Calculated properties

## La7C2Bi3 (space group Cmmm)
r2SCAN+rVV10 results
interband contribution to ε2 at 3 eV: 15
interband contribution to ε2 at 5 eV: 8.9

## SrNiSn₂ (space group Cmcm, no. 63)
r2SCAN meta-GGA results
interband contribution to ε2 at 3 eV: 11
interband contribution to ε2 at 5 eV: 6.8

## RuPtCuSi (space group F4̄3m, no. 216)
r2SCAN meta-GGA results
interband contribution to ε2 at 3 eV: 11
interband contribution to ε2 at 5 eV: 7.9

## CaVB₄ (space group P6/mmm, no. 191)
r2SCAN meta-GGA results
interband contribution to ε2 at 3 eV: 11
interband contribution to ε2 at 5 eV: 7.5

## BaTiSe3 (space group Cmc21)
r2SCAN+rVV10 results
interband contribution to ε2 at 3 eV: 7.9
interband contribution to ε2 at 5 eV: 6.7

## La₂YIr₉ (space group R3̄m, no. 166)
r2SCAN meta-GGA results
interband contribution to ε2 at 0.5 eV: 95
interband contribution to ε2 at 0.75 eV: 61
interband contribution to ε2 at 1 eV: 49
interband contribution to ε2 at 1.25 eV: 45
interband contribution to ε2 at 1.5 eV: 43
interband contribution to ε2 at 2 eV: 27

## LiVS2 (space group P-3m1)
r2SCAN meta-GGA results
interband contribution to ε2 at 3 eV: 6.4
interband contribution to ε2 at 5 eV: 7.8

## Sc₂Pd₅Pt (space group Pbam, no. 55)
r2SCAN meta-GGA results
interband contribution to ε2 at 3 eV: 14
interband contribution to ε2 at 5 eV: 7.6

## YSc₃Au₄ (space group R3̄m, no. 166)
r2SCAN meta-GGA results
interband contribution to ε2 at 3 eV: 7.4
interband contribution to ε2 at 5 eV: 6.8

## ScAu₈Al₂ (space group C2/m, no. 12)
r2SCAN meta-GGA results
interband contribution to ε2 at 3 eV: 12
interband contribution to ε2 at 5 eV: 6.1

## GaHfS (space group P4/nmm, no. 129)
r2SCAN meta-GGA results
interband contribution to ε2 at 0.5 eV: 20
interband contribution to ε2 at 0.75 eV: 13
interband contribution to ε2 at 1 eV: 7.3
interband contribution to ε2 at 1.25 eV: 7.0
interband contribution to ε2 at 1.5 eV: 13
interband contribution to ε2 at 2 eV: 10

## Y₄AlGe₄ (space group C2/m, no. 12)
r2SCAN meta-GGA results
interband contribution to ε2 at 0.5 eV: 50
interband contribution to ε2 at 0.75 eV: 33
interband contribution to ε2 at 1 eV: 22
interband contribution to ε2 at 1.25 eV: 15
interband contribution to ε2 at 1.5 eV: 15
interband contribution to ε2 at 2 eV: 18

## ScPdAs (space group Pnma, no. 62)
r2SCAN meta-GGA results
interband contribution to ε2 at 0.5 eV: 7.4
interband contribution to ε2 at 0.75 eV: 15
interband contribution to ε2 at 1 eV: 15
interband contribution to ε2 at 1.25 eV: 14
interband contribution to ε2 at 1.5 eV: 20
interband contribution to ε2 at 2 eV: 23

## Hf₂SbSe₂ (space group R3̄m, no. 166)
r2SCAN+rVV10 results
interband contribution to ε2 at 3 eV: 9.5
interband contribution to ε2 at 5 eV: 9.7

## CaNiPdAs₂ (space group I4̄m2, no. 119)
r2SCAN meta-GGA results
interband contribution to ε2 at 0.5 eV: 45
interband contribution to ε2 at 0.75 eV: 23
interband contribution to ε2 at 1 eV: 14
interband contribution to ε2 at 1.25 eV: 12
interband contribution to ε2 at 1.5 eV: 17
interband contribution to ε2 at 2 eV: 10

## PdPt₅P (space group P4/mmm, no. 123)
r2SCAN meta-GGA results
interband contribution to ε2 at 0.5 eV: 104
interband contribution to ε2 at 0.75 eV: 52
interband contribution to ε2 at 1 eV: 36
interband contribution to ε2 at 1.25 eV: 32
interband contribution to ε2 at 1.5 eV: 26
interband contribution to ε2 at 2 eV: 19

## La4Cu3Sb8 (space group P-4m2)
r2SCAN+rVV10 results
interband contribution to ε2 at 0.5 eV: 31
interband contribution to ε2 at 0.75 eV: 23
interband contribution to ε2 at 1 eV: 17
interband contribution to ε2 at 1.25 eV: 12
interband contribution to ε2 at 1.5 eV: 9.5
interband contribution to ε2 at 2 eV: 12

## YNi₄In₆ (space group I4̄2m, no. 121)
r2SCAN meta-GGA results
interband contribution to ε2 at 0.5 eV: 22
interband contribution to ε2 at 0.75 eV: 27
interband contribution to ε2 at 1 eV: 43
interband contribution to ε2 at 1.25 eV: 30
interband contribution to ε2 at 1.5 eV: 21
interband contribution to ε2 at 2 eV: 28

## Li₃CaZn₈ (space group P3m1, no. 156)
r2SCAN meta-GGA results
interband contribution to ε2 at 3 eV: 8.3
interband contribution to ε2 at 5 eV: 3.1

## V2W5Mo (space group Pbam)
r2SCAN meta-GGA results
interband contribution to ε2 at 3 eV: 20
interband contribution to ε2 at 5 eV: 23

## Mg8PdIn2 (space group I4/mmm)
r2SCAN meta-GGA results
interband contribution to ε2 at 3 eV: 6.9
interband contribution to ε2 at 5 eV: 1.5

## V₂Ni₆Rh (space group C2/m, no. 12)
r2SCAN meta-GGA results
interband contribution to ε2 at 3 eV: 19
interband contribution to ε2 at 5 eV: 6.5

## RhIr₄ (space group R3̄m, no. 166)
r2SCAN meta-GGA results
interband contribution to ε2 at 0.5 eV: 87
interband contribution to ε2 at 0.75 eV: 65
interband contribution to ε2 at 1 eV: 48
interband contribution to ε2 at 1.25 eV: 37
interband contribution to ε2 at 1.5 eV: 37
interband contribution to ε2 at 2 eV: 36

## WMoB (space group Fmmm, no. 69)
r2SCAN meta-GGA results
interband contribution to ε2 at 3 eV: 19
interband contribution to ε2 at 5 eV: 15